Computed values

According to r2SCAN+SOC, the Pd_Au defect (site 2 of 5) in Au14ZnIn intermetallic (P4/mmm) (site fraction 1/28) (remark: doubtful: it includes the strain energy of another functional's geometry) has a substitution energy of -0.4 eV. At the vdW-DF3-opt2 level, the Pt_Zr defect (4-fold site) in GeO8Zr3 (I-42m) (site fraction 1/12) (remark: doubtful: it includes the strain energy of another functional's geometry) shows a substitution energy of 10.3 eV. According to SevenNet-0 (machine-learned potential), the Re_Ga defect in hexagonal GaO3Y (P6_3cm) (site fraction 1/6) (remark: doubtful) has a substitution energy of 3.6 eV. At the HSE06 level, the Cd_In defect (10-fold site) in BaRh2In9 intermetallic (P6/mmm) (site fraction 1/18) shows a substitution energy of 0.0 eV.